Q: What does r²SCAN+rVV10 give for initially bare Cu(100), after adsorbing 11.8 Br per nm² (1.01 nm² cell) (remark: a rebuilt layer, which a real surface needn't reach)?
A: The mean net atomic charge (Bader) before modification, surface Cu that gains 2 added Br neighbors is -0.02 e, the q_Cu from Bader analysis, averaged over surface Cu with 2 bonded added Br, after modification is 0.24 e, the dbb(Cu–Cu), mean over intact back bonds, before modification, surface Cu bonded to 2 added Br is 2.498 angstrom and the mean bond distance from surface Cu carrying 2 added Br to its back-bonded Cu neighbors, intact bonds, after modification is 2.525 angstrom.

Q: What does ωB97M(2)//PBE0-D3(BJ) give for the gas-phase reaction Ir(acac)(cod) → Ir(cod) + acac (acac: acetylacetonato, cod: 1,5-cyclooctadiene) (remark: not checked against measurements)?
A: The bond dissociation enthalpy at 298 K is 514.7 kJ mol⁻¹.

Task: estimate the r²SCAN+rVV10 result for an isolated slab with 8 metal-atom layers built from bulk ferroelectric Pca21 Hf0.5Zr0.5O2 in the (011) orientation (polar c axis, layer-by-layer Hf/Zr ordering, 2 adsorbed H2O per face per 37 Å² surface unit cell) (remark: not checked against measurements; it may have no barrier to the lower form; only metastable).
Answer: vertical distance from cation layer 1 to cation layer 2, counted from the surface with positive bound charge 1.495 angstrom, vertical distance from cation layer 2 to cation layer 3, counted from the surface with positive bound charge 1.958 angstrom, vertical distance from cation layer 3 to cation layer 4, counted from the surface with positive bound charge 1.731 angstrom, vertical distance from cation layer 4 to cation layer 5, counted from the surface with positive bound charge 1.873 angstrom, vertical distance from cation layer 5 to cation layer 6, counted from the surface with positive bound charge 1.705 angstrom and vertical distance from cation layer 6 to cation layer 7, counted from the surface with positive bound charge 1.895 angstrom

Task: estimate the r²SCAN + T-matrix and Boltzmann transport result for Ni on B's site in BN in F-43m (neutral, 3 unpaired electrons, 1e20 defects/cm³) (remark: this method missed its lab check; leaves out scattering by the defect's spin or reorientation).
Answer: lattice thermal conductivity reduction at 300 K 56 % and 300 K thermal resistivity rise due to defects 1.5 m K/kW